Relaxed structures from a DFT study of interstitial Mo in Ge4Se3S (P-1)

They can include metastable forms and reference structures, such as a clean host or a free molecule. Learned potentials proposed many of the starting structures, and made any amorphous part.

A periodic cell (Ge32MoS8Se24, charge +3, atomic moments summing to 2.5 μB), relaxed in r2SCAN+rVV10 with forces of up to 0.17 eV/Å left:
65
Lattice="-11.7588 0.0165 -0.0215 3.5389 -2.9523 -10.8487 -3.7098 -11.5476 0.0072" pbc="T T T"
Ge -4.878 -4.511 -10.401
Ge -11.869 -13.356 -9.592
Ge -5.997 -13.472 -9.476
Ge -3.479 -10.565 -9.522
Ge -1.043 -7.672 -9.541
Ge -6.866 -7.552 -9.453
Ge -9.306 -10.62 -9.412
Ge 1.45 -4.822 -9.404
Se -2.584 -13.835 -9.27
Se -0.104 -10.859 -9.251
Se -3.554 -8.035 -9.267
Se -6.005 -10.905 -9.243
Se -9.379 -8.055 -9.208
Se -1.078 -5.148 -9.242
Se -8.525 -13.9 -9.093
Se -6.942 -4.998 -9.047
S -3.894 -5.253 -7.168
S -3.048 -10.907 -7.139
Se -0.675 -8.009 -7.023
Se -6.467 -7.946 -6.999
S -10.029 -5.22 -6.961
Mo -5.737 -3.703 -7.031
Se -1.808 -2.228 -7.016
Se -7.748 -2.088 -7.009
S -8.783 -10.822 -6.941
Ge -3.015 -13.305 -6.817
Ge -0.679 -10.529 -6.79
Ge -3.947 -7.622 -6.753
Ge -6.363 -10.475 -6.743
Ge -9.92 -7.657 -6.728
Ge -1.598 -4.76 -6.725
Ge -8.801 -12.884 -5.905
Ge -7.991 -4.816 -5.922
Ge -12.639 -12.817 -4.762
Ge -10.307 -9.56 -4.161
Ge -2.011 -7.003 -4.16
Ge -5.245 -4.114 -4.231
Ge 0.335 -4.043 -4.189
Ge -4.376 -9.725 -4.146
Ge -7.818 -6.905 -4.082
Ge -3.046 -1.249 -4.098
S -8.934 -3.633 -4.001
Se -4.324 -12.302 -3.889
Se -10.225 -12.184 -3.942
S -1.995 -9.408 -3.789
S -7.892 -9.26 -3.843
Se -5.316 -6.568 -3.825
Se -11.25 -6.536 -3.842
S -2.955 -3.62 -3.815
Se -5.901 -3.606 -1.806
Se -9.5 -0.674 -1.805
Se -8.34 -6.442 -1.665
Se -11.743 -3.62 -1.676
Se -3.574 -0.654 -1.713
Se -10.797 -9.383 -1.643
Se -4.904 -9.388 -1.631
Se -2.417 -6.495 -1.638
Ge -8.39 -3.933 -1.527
Ge -13.333 -9.687 -1.438
Ge -7.429 -9.641 -1.437
Ge -2.493 -3.984 -1.352
Ge -6.015 -1.122 -1.408
Ge -0.209 -1.109 -1.355
Ge -10.882 -6.839 -1.329
Ge -4.907 -6.861 -1.248

A periodic cell (Ge32MoS8Se24, charge +5, atomic moments summing to 1 μB), relaxed in r2SCAN+rVV10 with forces of up to 0.11 eV/Å left:
65
Lattice="-11.7588 0.0165 -0.0215 3.5389 -2.9523 -10.8487 -3.7098 -11.5476 0.0072" pbc="T T T"
Ge -4.926 -4.461 -10.358
Ge -11.906 -13.336 -9.648
Ge -6.039 -13.472 -9.491
Ge -3.515 -10.512 -9.541
Ge -1.055 -7.637 -9.504
Ge -6.885 -7.518 -9.463
Ge -9.31 -10.659 -9.425
Ge 1.468 -4.798 -9.361
Se -2.617 -13.816 -9.296
Se -6.029 -10.904 -9.266
Se -0.132 -10.839 -9.282
Se -3.563 -7.979 -9.29
Se -9.391 -8.071 -9.24
Se -1.058 -5.134 -9.19
Se -8.565 -13.899 -9.003
Se -6.953 -4.973 -8.978
S -3.095 -10.869 -7.18
S -3.933 -5.221 -7.173
Se -7.752 -2.109 -7.067
Se -6.475 -7.961 -7.022
Se -0.672 -8.008 -7.018
Se -1.806 -2.202 -7.033
Ge -3.037 -13.268 -6.865
S -8.761 -10.889 -6.938
S -9.98 -5.255 -6.914
Mo -5.78 -3.734 -6.898
Ge -6.357 -10.488 -6.751
Ge -0.726 -10.518 -6.835
Ge -9.899 -7.704 -6.761
Ge -3.974 -7.614 -6.763
Ge -1.618 -4.72 -6.689
Ge -8.752 -12.91 -5.84
Ge -7.985 -4.887 -5.813
Ge -12.668 -12.762 -4.984
Ge -5.174 -4.178 -4.314
Ge -4.362 -9.727 -4.17
Ge -10.329 -9.481 -4.201
Ge -1.997 -7.031 -4.163
Ge 0.314 -4.063 -4.223
S -8.986 -3.588 -4.065
Ge -3.054 -1.274 -4.085
Se -10.28 -12.111 -4.009
Ge -7.758 -6.854 -4.035
Se -4.362 -12.316 -3.891
S -7.893 -9.164 -3.881
S -1.986 -9.431 -3.781
Se -5.281 -6.583 -3.825
Se -11.248 -6.55 -3.845
S -2.949 -3.623 -3.815
Se -5.938 -3.567 -2.02
Se -9.538 -0.667 -1.761
Se -3.645 -0.625 -1.761
Se -10.797 -9.375 -1.665
Se -4.916 -9.377 -1.658
Se -8.346 -6.384 -1.685
Se -11.746 -3.612 -1.699
Se -2.392 -6.518 -1.626
Ge -8.437 -3.866 -1.643
Ge -6.103 -1.079 -1.556
Ge -7.441 -9.597 -1.465
Ge -13.334 -9.691 -1.419
Ge -10.896 -6.838 -1.333
Ge -2.472 -4.027 -1.302
Ge -0.231 -1.113 -1.338
Ge -4.875 -6.862 -1.193

A periodic cell (Ge32MoS8Se24, charge +3, atomic moments summing to 2.5 μB), relaxed in r2SCAN+rVV10 with forces of up to 0.19 eV/Å left:
65
Lattice="-11.7588 0.0165 -0.0215 3.5389 -2.9523 -10.8487 -3.7098 -11.5476 0.0072" pbc="T T T"
Ge -11.811 -13.372 -9.553
Ge -5.856 -13.415 -9.501
Ge -7.028 -7.567 -9.506
Ge -1.074 -7.62 -9.455
Ge 1.268 -4.722 -9.46
Ge -9.312 -10.592 -9.39
Ge -3.411 -10.533 -9.369
Ge -4.617 -4.735 -9.389
Se -8.392 -13.788 -9.162
Se -2.546 -13.755 -9.175
Se -5.938 -10.877 -9.194
Se -0.073 -10.872 -9.153
Se -1.241 -5.089 -9.185
Se -9.467 -8.024 -9.131
Se -3.564 -7.987 -9.068
Se -7.102 -5.082 -9.041
S -8.845 -10.973 -7
S -2.978 -10.861 -6.997
Se -6.479 -8.082 -6.955
S -10.045 -5.069 -7.017
Se -1.758 -2.184 -6.996
Se -7.691 -2.142 -6.988
Se -0.622 -7.955 -6.912
S -4.024 -5.125 -6.923
Ge -8.878 -13.349 -6.71
Ge -2.953 -13.275 -6.651
Ge -6.441 -10.693 -6.685
Ge -12.351 -10.516 -6.667
Ge -9.947 -7.441 -6.741
Ge -1.56 -4.698 -6.666
Ge -7.747 -4.588 -6.623
Ge -3.956 -7.577 -6.513
Ge -7.857 -7.388 -4.953
Ge -4.958 -4.09 -4.898
Ge -6.801 -12.647 -4.13
Ge -10.361 -9.731 -4.109
Ge -4.333 -9.728 -4.056
Ge -12.784 -12.593 -4.035
Ge -1.981 -6.929 -4.044
Ge 0.313 -3.956 -4.035
S -7.931 -9.429 -3.908
Mo -7.283 -5.046 -3.853
S -2.948 -3.535 -3.856
Se -10.266 -12.256 -3.844
Se -4.3 -12.267 -3.781
Se -5.232 -6.612 -3.85
Se -11.221 -6.461 -3.821
S -1.952 -9.34 -3.706
S -9.111 -3.454 -3.524
Se -6.099 -3.657 -1.841
Se -8.236 -6.315 -1.747
Se -3.63 -0.654 -1.651
Se -4.869 -9.382 -1.567
Se -10.731 -9.329 -1.606
Se -11.957 -3.542 -1.555
Se -9.488 -0.616 -1.551
Se -2.4 -6.452 -1.547
Ge -7.401 -9.648 -1.418
Ge -10.755 -6.781 -1.365
Ge -2.711 -3.935 -1.389
Ge -6.133 -1.106 -1.407
Ge -13.269 -9.62 -1.347
Ge -4.898 -6.849 -1.271
Ge -0.247 -1.011 -1.272
Ge -8.426 -3.936 -0.999

A periodic cell (Ge32MoS8Se24, charge +2, atomic moments summing to 1.7 μB), relaxed in r2SCAN+rVV10 with forces of up to 0.13 eV/Å left:
65
Lattice="-11.7588 0.0165 -0.0215 3.5389 -2.9523 -10.8487 -3.7098 -11.5476 0.0072" pbc="T T T"
Ge -4.76 -4.659 -9.742
Ge -7.101 -7.607 -9.607
Ge -11.68 -13.494 -9.522
Ge -5.8 -13.516 -9.537
Ge -1.132 -7.713 -9.506
Ge -3.388 -10.641 -9.394
Ge -9.271 -10.516 -9.377
Ge 1.18 -4.8 -9.429
Se -8.345 -13.714 -9.301
Se -3.643 -8.053 -9.26
Se -1.393 -5.173 -9.314
Se -7.29 -5.091 -9.307
Se -2.453 -13.802 -9.25
Se -5.877 -11.004 -9.194
Se -0.009 -10.981 -9.176
Se -9.535 -7.964 -9.119
S -4.747 -4.96 -7.176
S -8.8 -10.897 -7.024
S -2.938 -10.94 -7.044
Se -6.562 -8.067 -7.036
Se -0.745 -8.11 -6.999
Ge -4.218 -7.378 -6.981
S 1.104 -5.053 -6.969
Se -1.588 -2.368 -7.008
Se -7.497 -2.289 -7.018
Ge -1.304 -4.851 -6.864
Ge -8.728 -13.327 -6.779
Ge -7.177 -4.81 -6.757
Ge -2.809 -13.352 -6.745
Ge -12.312 -10.593 -6.724
Ge -6.426 -10.602 -6.705
Ge -10.108 -7.412 -6.628
Mo -3.216 -5.669 -5.367
Ge -7.798 -7.022 -4.283
Ge -3.012 -1.189 -4.275
Ge -10.154 -9.765 -4.174
Ge -8.964 -1.213 -4.18
Ge -4.275 -9.69 -4.115
Ge -11.346 -3.971 -4.088
Ge -5.582 -3.898 -4.05
Se -10.154 -12.314 -3.886
Se -4.234 -12.246 -3.86
S -7.752 -9.43 -3.85
Ge -1.804 -7.022 -3.787
Se -5.239 -6.442 -3.804
S -3.142 -3.695 -3.826
S -8.975 -3.617 -3.816
S -1.857 -9.346 -3.71
Se -11.158 -6.527 -3.74
Se -10.629 -9.434 -1.652
Se -8.191 -6.516 -1.714
Se -3.525 -0.76 -1.744
Se -4.807 -9.377 -1.641
Se -11.88 -3.557 -1.615
Se -6.013 -3.582 -1.594
Se -9.423 -0.704 -1.639
Ge -7.338 -9.762 -1.469
Ge -8.516 -3.993 -1.454
Se -2.363 -6.514 -1.423
Ge -2.59 -3.979 -1.354
Ge -6.042 -1.03 -1.397
Ge -13.151 -9.732 -1.332
Ge -0.199 -1.016 -1.342
Ge -10.631 -6.937 -1.229
Ge -4.875 -6.878 -1.233

A periodic cell (Ge32MoS8Se24, charge +2, atomic moments summing to 3.2 μB), relaxed in r2SCAN+rVV10 with forces of up to 0.13 eV/Å left:
65
Lattice="-11.7588 0.0165 -0.0215 3.5389 -2.9523 -10.8487 -3.7098 -11.5476 0.0072" pbc="T T T"
Ge -5.824 -13.482 -9.563
Ge -4.753 -4.677 -9.584
Ge -11.675 -13.513 -9.542
Ge -1.141 -7.746 -9.514
Ge -7.043 -7.614 -9.527
Ge 1.178 -4.813 -9.473
Ge -3.393 -10.618 -9.413
Ge -9.264 -10.494 -9.396
Se -2.449 -13.82 -9.287
Se -8.372 -13.686 -9.332
Se -1.403 -5.192 -9.33
Se -7.286 -5.094 -9.253
Se -5.89 -10.981 -9.184
Se -0.011 -10.986 -9.234
Se -3.612 -8.072 -9.134
Se -9.507 -7.944 -9.148
S -2.911 -11.008 -7.064
S -8.865 -10.85 -7.053
S -4.693 -4.678 -7.09
Se -0.698 -8.119 -7.016
Se -6.498 -8.029 -6.982
S 1.119 -5.07 -6.997
Se -1.575 -2.336 -7.03
Se -7.503 -2.241 -7.023
Ge -1.271 -4.79 -6.919
Ge -8.714 -13.324 -6.799
Ge -12.285 -10.624 -6.777
Ge 0.931 -1.857 -6.789
Ge -6.513 -10.553 -6.692
Ge -4.002 -7.934 -6.651
Ge -10.06 -7.431 -6.669
Ge -7.115 -4.73 -6.721
Mo -3.305 -5.683 -5.43
Ge -7.844 -7.039 -4.319
Ge -6.759 -12.696 -4.249
Ge -10.174 -9.776 -4.187
Ge -4.259 -9.719 -4.17
Ge -8.976 -1.198 -4.178
Ge -11.334 -3.963 -4.085
Ge -5.611 -3.861 -4.013
Se -10.16 -12.32 -3.87
Se -4.248 -12.264 -3.885
S -7.775 -9.435 -3.861
Ge -1.812 -7.05 -3.818
Se -11.18 -6.528 -3.761
Se -5.297 -6.417 -3.815
S -3.16 -3.662 -3.832
S -8.97 -3.602 -3.805
S -1.868 -9.373 -3.749
Se -10.644 -9.414 -1.664
Se -4.826 -9.371 -1.681
Se -8.203 -6.524 -1.719
Se -9.416 -0.713 -1.652
Se -3.522 -0.741 -1.712
Se -11.897 -3.555 -1.623
Se -6.047 -3.569 -1.561
Ge -7.349 -9.737 -1.474
Se -2.367 -6.498 -1.47
Ge -13.165 -9.741 -1.352
Ge -8.546 -4.009 -1.432
Ge -2.62 -3.956 -1.383
Ge -6.046 -1.006 -1.378
Ge -0.191 -1.02 -1.368
Ge -10.648 -6.921 -1.23
Ge -4.871 -6.896 -1.222

A periodic cell (Ge32MoS8Se24, charge +1, atomic moments summing to 0.7 μB), relaxed in r2SCAN+rVV10 with forces of up to 0.13 eV/Å left:
65
Lattice="-11.7588 0.0165 -0.0215 3.5389 -2.9523 -10.8487 -3.7098 -11.5476 0.0072" pbc="T T T"
Ge -0.265 -13.198 -10.172
Ge -6.988 -7.713 -9.587
Ge -5.745 -13.443 -9.47
Ge -1.077 -7.715 -9.518
Ge -4.453 -4.81 -9.446
Se -6.095 -10.919 -9.254
Ge -9.53 -10.634 -9.327
Ge -3.563 -10.515 -9.303
Se -3.618 -7.964 -9.271
Se -6.991 -5.177 -9.297
Ge 1.43 -4.643 -9.326
Se -8.24 -13.835 -9.202
Se -9.504 -8.048 -9.245
Se -1.094 -5.146 -9.17
Se -2.404 -13.659 -8.92
Se -0.304 -11.004 -8.909
Se -7.462 -2.323 -7.389
Se -6.573 -8.004 -7.087
S -4.08 -5.148 -7.055
S -8.978 -10.923 -7.004
Se -0.618 -7.955 -6.952
S -9.879 -5.119 -7.04
S -3.298 -10.745 -6.93
Se -1.785 -2.294 -6.883
Ge -6.577 -10.551 -6.79
Ge -9.837 -7.529 -6.753
Ge -4.061 -7.545 -6.816
Ge -7.483 -4.771 -6.777
Ge -8.809 -13.344 -6.686
Mo -1.357 -12.344 -6.74
Ge -1.704 -4.844 -6.691
Ge -12.33 -10.143 -5.813
Ge 0.369 -1.898 -5.758
Ge -4.295 -9.8 -4.948
Ge -8.721 -1.341 -4.42
Ge -7.881 -6.957 -4.152
Ge -2.082 -6.786 -4.169
Ge -10.151 -9.788 -4.127
Ge -11.146 -3.98 -4.087
Ge -5.409 -4.02 -4.127
Ge -3.234 -1.19 -4.128
S -2.014 -9.268 -3.995
Se -4.411 -12.208 -3.871
Se -11.277 -6.464 -3.905
Se -10.06 -12.301 -3.816
S -7.768 -9.371 -3.802
Se -5.382 -6.545 -3.784
S -8.799 -3.67 -3.825
S -3.03 -3.604 -3.767
Se -9.354 -0.693 -1.965
Se -10.807 -9.331 -1.701
Se -11.794 -3.564 -1.696
Ge -13.295 -9.741 -1.596
Se -4.892 -9.353 -1.64
Se -8.356 -6.488 -1.636
Se -2.475 -6.505 -1.631
Se -5.915 -3.609 -1.619
Se -3.455 -0.701 -1.592
Ge -7.381 -9.693 -1.386
Ge -10.867 -6.794 -1.354
Ge -8.433 -3.962 -1.379
Ge -2.588 -3.949 -1.408
Ge -4.99 -6.865 -1.267
Ge -5.948 -1.085 -1.257
Ge -0.013 -1.065 -1.336

A periodic cell (Ge32MoS8Se24), relaxed in r2SCAN+rVV10 with forces of up to 0.11 eV/Å left:
65
Lattice="-11.7588 0.0165 -0.0215 3.5389 -2.9523 -10.8487 -3.7098 -11.5476 0.0072" pbc="T T T"
Ge -1.322 -7.58 -9.69
Ge -11.685 -13.5 -9.456
Ge -5.85 -13.484 -9.487
Ge -3.355 -10.462 -9.47
Ge -7.013 -7.63 -9.52
Ge 1.24 -4.783 -9.465
Ge -9.284 -10.555 -9.415
Se -9.511 -8.033 -9.409
Se -5.861 -10.912 -9.271
Ge -4.53 -4.784 -9.279
Se -2.459 -13.806 -9.197
Se -0.002 -10.96 -9.24
Se -3.71 -7.999 -9.178
Se -7.081 -5.127 -9.191
Se -1.294 -5.073 -9.196
Se -8.357 -13.762 -9.108
S -2.928 -10.892 -7.079
Se -0.782 -7.967 -7.139
S -10.069 -5.199 -7.123
S -8.763 -10.816 -6.979
Se -6.662 -8.004 -6.959
Ge -10.116 -7.584 -6.989
Se -7.635 -2.275 -6.952
Se -1.711 -2.16 -6.993
S -4.133 -4.993 -6.896
Ge -0.573 -10.502 -6.774
Ge -2.898 -13.283 -6.697
Ge -6.391 -10.519 -6.739
Ge -7.661 -4.858 -6.703
Ge -1.735 -4.702 -6.659
Ge -5.127 -1.793 -6.541
Ge -4.213 -7.367 -5.961
Mo -8.665 -8.783 -5.475
Ge -1.79 -7.124 -4.235
Ge -5.332 -3.955 -4.209
Ge -6.899 -12.582 -4.051
Ge -4.772 -9.671 -4.096
Ge -8.926 -6.909 -4.056
Ge 0.413 -3.759 -4.053
Ge -9.052 -1.131 -4.085
Ge -10.484 -9.637 -4.027
S -7.135 -9.84 -3.858
S -12.957 -9.417 -3.885
Se -5.478 -6.449 -3.9
Se -10.29 -12.176 -3.814
Se -4.374 -12.173 -3.849
S -2.988 -3.598 -3.829
S -8.964 -3.528 -3.753
Se -11.236 -6.211 -3.501
Se -2.308 -6.549 -1.757
Se -8.264 -6.462 -1.675
Se -5.969 -3.569 -1.693
Se -4.653 -9.346 -1.584
Se -11.885 -3.408 -1.61
Se -9.459 -0.655 -1.587
Se -10.503 -9.404 -1.523
Ge -4.777 -6.816 -1.454
Ge -2.622 -3.969 -1.515
Se -3.544 -0.77 -1.522
Ge -13.076 -9.665 -1.437
Ge -7.221 -9.734 -1.429
Ge -8.458 -3.907 -1.372
Ge -6.072 -1.058 -1.295
Ge -0.234 -0.904 -1.328
Ge -10.609 -6.923 -0.841

A periodic cell (Ge32MoS8Se24), relaxed in r2SCAN+rVV10 with forces of up to 0.11 eV/Å left:
65
Lattice="-11.7588 0.0165 -0.0215 3.5389 -2.9523 -10.8487 -3.7098 -11.5476 0.0072" pbc="T T T"
Ge -4.688 -4.808 -9.86
Ge -11.769 -13.316 -9.55
Ge -6.07 -13.471 -9.452
Ge -1.027 -7.605 -9.487
Ge -3.307 -10.661 -9.411
Ge -9.209 -10.575 -9.402
Ge -6.944 -7.504 -9.428
Se -2.578 -13.795 -9.279
Se -5.871 -10.892 -9.269
Se 0.004 -10.768 -9.277
Ge 1.434 -4.772 -9.324
Se -3.515 -8.111 -9.237
Se -1.13 -5.062 -9.185
Se -8.618 -13.957 -9.118
Se -9.399 -8.041 -9.148
Se -7.011 -4.997 -8.918
S -4.12 -5.19 -7.372
Se -11.52 -13.379 -7.04
S -8.609 -11.028 -6.97
S -2.757 -11.004 -7.05
Se -6.51 -7.955 -6.988
Se -0.682 -7.913 -7.002
Se -1.996 -2.146 -6.974
S -9.955 -5.098 -6.918
Ge -12.181 -10.463 -6.777
Ge -6.262 -10.466 -6.793
Ge -3.995 -7.558 -6.765
Mo -5.942 -3.637 -6.784
Ge 1.31 -1.875 -6.765
Ge -1.823 -4.682 -6.73
Ge -9.957 -7.508 -6.65
Ge -4.441 -1.698 -6.216
Ge -7.874 -4.796 -5.664
Ge -5.196 -4.175 -4.446
Ge -7.908 -6.999 -4.294
Ge -12.801 -12.585 -4.162
Ge -10.052 -9.796 -4.19
Ge -4.354 -9.685 -4.155
Ge 0.214 -3.968 -4.202
Ge -2.06 -6.93 -4.128
Ge -6.998 -12.377 -3.97
Se -4.488 -12.236 -3.898
S -7.619 -9.977 -3.858
Se -5.406 -6.587 -3.856
S -9.102 -3.487 -3.889
Se -10.319 -12.278 -3.813
S -1.949 -9.368 -3.809
Se -11.311 -6.464 -3.844
S -3.041 -3.649 -3.819
Se -6.021 -3.632 -1.969
Se -8.362 -6.428 -1.781
Se -10.703 -9.354 -1.691
Se -11.923 -3.553 -1.688
Se -9.592 -0.653 -1.69
Se -4.849 -9.395 -1.631
Se -2.469 -6.53 -1.613
Ge -7.377 -9.813 -1.465
Ge -13.265 -9.635 -1.471
Ge -8.487 -3.937 -1.526
Se -3.634 -0.856 -1.519
Ge -10.824 -6.834 -1.354
Ge -2.675 -3.992 -1.441
Ge -0.347 -1.039 -1.377
Ge -4.979 -6.871 -1.303
Ge -6.175 -1.185 -1.332

A periodic cell (Ge32MoS8Se24, charge -1, atomic moments summing to 0.8 μB), relaxed in r2SCAN+rVV10:
65
Lattice="-11.7588 0.0165 -0.0215 3.5389 -2.9523 -10.8487 -3.7098 -11.5476 0.0072" pbc="T T T"
Ge -1.315 -7.622 -9.666
Ge -6.994 -7.689 -9.568
Ge -5.856 -13.475 -9.495
Ge -9.291 -10.619 -9.47
Ge -3.425 -10.485 -9.483
Ge 1.255 -4.823 -9.473
Ge -11.7 -13.534 -9.441
Se -9.497 -8.093 -9.421
Se -5.915 -10.922 -9.266
Ge -4.536 -4.843 -9.304
Se -8.363 -13.815 -9.154
Se -2.469 -13.848 -9.181
Se -0.027 -10.998 -9.236
Se -3.709 -8.018 -9.15
Se -7.069 -5.19 -9.202
Se -1.279 -5.109 -9.205
S -2.951 -10.919 -7.084
Se -0.779 -8.006 -7.134
S -10.05 -5.26 -7.133
S -8.803 -10.889 -7.039
Se -6.654 -8.054 -6.984
Ge -10.097 -7.661 -6.984
Se -1.736 -2.199 -6.998
S -4.136 -5.043 -6.911
Se -7.641 -2.308 -6.946
Ge -0.591 -10.546 -6.763
Ge -2.927 -13.301 -6.677
Ge -6.43 -10.577 -6.731
Ge -7.677 -4.915 -6.663
Ge -1.745 -4.737 -6.665
Ge -5.124 -1.816 -6.61
Ge -4.212 -7.432 -6.013
Mo -8.639 -8.888 -5.48
Ge -8.587 -6.748 -4.321
Ge -1.825 -7.118 -4.218
Ge -5.351 -3.992 -4.227
Ge -6.917 -12.597 -4.064
Ge -4.781 -9.721 -4.097
Ge 0.389 -3.812 -4.097
Ge -9.083 -1.13 -4.077
Ge -10.468 -9.616 -3.999
S -12.976 -9.42 -3.892
Se -5.48 -6.504 -3.917
Se -10.315 -12.18 -3.805
Se -4.382 -12.218 -3.843
S -7.151 -9.903 -3.843
Se -11.207 -6.288 -3.763
S -3.011 -3.644 -3.838
S -8.999 -3.513 -3.769
Se -2.355 -6.579 -1.752
Se -8.294 -6.49 -1.733
Se -5.983 -3.606 -1.71
Se -4.68 -9.391 -1.579
Se -11.892 -3.492 -1.641
Se -9.476 -0.662 -1.586
Se -10.54 -9.366 -1.526
Ge -2.64 -4.006 -1.52
Se -3.564 -0.818 -1.528
Ge -7.245 -9.782 -1.418
Ge -13.108 -9.663 -1.444
Ge -4.826 -6.861 -1.443
Ge -8.473 -3.97 -1.403
Ge -6.094 -1.103 -1.308
Ge -0.237 -0.982 -1.32
Ge -10.712 -6.823 -1.194

A periodic cell (Ge32MoS8Se24, charge -1, atomic moments summing to 0.7 μB), relaxed in r2SCAN+rVV10 with forces of up to 0.13 eV/Å left:
65
Lattice="-11.7588 0.0165 -0.0215 3.5389 -2.9523 -10.8487 -3.7098 -11.5476 0.0072" pbc="T T T"
Ge -1.114 -7.734 -9.567
Ge -11.737 -13.451 -9.523
Ge -5.957 -13.447 -9.485
Ge -6.989 -7.574 -9.466
Ge -3.475 -10.598 -9.422
Ge -9.331 -10.474 -9.388
Ge 1.296 -4.84 -9.415
Se -2.493 -13.807 -9.26
Se -1.264 -5.197 -9.299
Ge -4.547 -4.769 -9.3
Se -0.077 -10.917 -9.17
Se -3.619 -8.062 -9.218
Se -5.992 -10.948 -9.121
Se -9.486 -7.948 -9.141
Se -7.048 -5.052 -9.072
Se -8.378 -13.789 -8.868
S -2.985 -10.949 -7.059
S -8.921 -10.823 -6.962
Se -0.75 -8.03 -7.033
Se -6.584 -7.87 -6.958
S -3.969 -5.268 -6.995
S 1.286 -5.043 -7.025
Se -1.499 -2.392 -7.034
Se -7.654 -2.21 -6.972
Ge -2.728 -13.359 -6.739
Ge -12.38 -10.533 -6.696
Ge -6.555 -10.466 -6.65
Ge -4.043 -7.669 -6.685
Ge -1.27 -4.982 -6.723
Ge -10.059 -7.365 -6.634
Ge -7.612 -4.771 -6.544
Ge -8.983 -13.173 -6.404
Ge -5.42 -4.319 -5.263
Ge -6.351 -12.7 -5.085
Ge -10.246 -9.696 -4.119
Ge -4.324 -9.682 -4.12
Ge -7.921 -6.945 -4.108
Mo -4.588 -2.274 -4.118
Ge -8.99 -1.158 -4.148
Ge -2.175 -6.714 -4.009
Ge 0.29 -3.827 -4.001
Se -4.212 -12.235 -3.86
Se -5.415 -6.513 -3.879
S -7.866 -9.371 -3.806
S -1.994 -9.279 -3.779
Se -11.381 -6.364 -3.812
S -8.912 -3.544 -3.845
S -2.649 -3.879 -3.731
Se -10.234 -12.195 -3.573
Se -5.773 -3.471 -1.93
Se -3.624 -0.808 -1.862
Se -4.921 -9.357 -1.634
Se -10.806 -9.269 -1.625
Se -8.342 -6.411 -1.629
Ge -8.318 -3.825 -1.559
Se -9.456 -0.624 -1.633
Ge -7.429 -9.845 -1.478
Ge -13.347 -9.617 -1.472
Se -2.453 -6.534 -1.474
Se -11.694 -3.557 -1.509
Ge -2.54 -3.928 -1.42
Ge -4.972 -6.792 -1.325
Ge -10.856 -6.732 -1.334
Ge -0.178 -1.051 -1.288
Ge -5.958 -1.142 -0.992

A periodic cell (Ge32MoS8Se24, charge -1, atomic moments summing to 2.3 μB), relaxed in r2SCAN+rVV10:
65
Lattice="-11.7588 0.0165 -0.0215 3.5389 -2.9523 -10.8487 -3.7098 -11.5476 0.0072" pbc="T T T"
Ge -5.953 -13.468 -9.601
Ge -1.132 -7.712 -9.562
Ge -11.69 -13.441 -9.468
Ge -6.993 -7.558 -9.465
Ge -3.465 -10.608 -9.423
Ge -4.539 -4.774 -9.363
Ge 1.279 -4.835 -9.42
Ge -9.311 -10.46 -9.341
Se -1.278 -5.177 -9.272
Se -2.458 -13.801 -9.249
Se -0.056 -10.908 -9.166
Se -3.629 -8.071 -9.21
Se -9.49 -7.925 -9.151
Se -8.352 -13.82 -9.107
Se -5.98 -10.965 -9.14
Se -7.046 -5.037 -9.096
S -2.967 -10.947 -7.058
Se -1.51 -2.384 -7.066
Se -0.746 -8.03 -7.027
Se -6.593 -7.837 -6.955
S -3.981 -5.225 -6.999
S 1.282 -5.032 -7.022
S -8.917 -10.758 -6.931
Se -7.612 -2.201 -6.92
Ge -2.717 -13.354 -6.744
Ge -12.364 -10.527 -6.699
Ge -6.536 -10.47 -6.681
Ge -4.058 -7.63 -6.692
Ge -10.054 -7.357 -6.653
Ge -1.269 -4.952 -6.692
Ge -7.602 -4.793 -6.576
Ge -8.869 -13.182 -6.475
Ge -5.433 -4.374 -5.268
Ge -6.345 -12.715 -5.159
Ge -9.015 -1.173 -4.159
Ge -10.246 -9.678 -4.126
Ge -4.337 -9.675 -4.132
Ge -7.936 -6.953 -4.117
Ge -2.118 -6.813 -4.003
Ge 0.336 -3.867 -4.014
Mo -4.585 -2.315 -4.013
Se -4.235 -12.22 -3.884
Se -5.428 -6.526 -3.897
S -7.871 -9.373 -3.797
S -1.988 -9.294 -3.758
Se -11.346 -6.394 -3.782
S -8.941 -3.564 -3.823
S -2.716 -3.797 -3.674
Se -10.264 -12.183 -3.571
Se -5.845 -3.488 -1.869
Se -3.632 -0.794 -1.793
Se -10.787 -9.294 -1.616
Se -4.917 -9.341 -1.637
Se -8.339 -6.413 -1.622
Se -9.492 -0.63 -1.65
Ge -7.429 -9.819 -1.455
Se -2.461 -6.536 -1.483
Ge -8.358 -3.833 -1.503
Se -11.74 -3.552 -1.523
Ge -13.319 -9.643 -1.422
Ge -2.551 -3.951 -1.352
Ge -10.838 -6.766 -1.29
Ge -4.976 -6.778 -1.327
Ge -0.223 -1.05 -1.311
Ge -5.989 -1.125 -0.993
